Formula, Symmetry, System, Functional, Remark, Result
trigonal Si3C, "P3m1, trigonal", "(11-20) face, 6.8 Å film", PBE+D3(BJ), -, conduction band minimum below the vacuum level 4.65 eV
orthorhombic TaMo2, "Fmmm, orthorhombic", "(110) face, 6.6 Å film", LDA, doubtful: it includes the strain energy of another functional's geometry, specific surface energy 3.52 J m-2